4H-SiC (P63mc), interstitial Ir, 4H polytype, charge +1, atom: Ir with 3 C at 1.83 to 2.16 Å and 4 Si at 2.18 to 2.46 Å, part of the defect by PBEsol ΔSCF on r2SCAN geometries (remark: such values missed their lab check, which had only other elements; the frozen core may make Ir's shifts too large) → core-level Ir 4f binding-energy shift (relative to Ir on Si's site at charge +1) -0.82 eV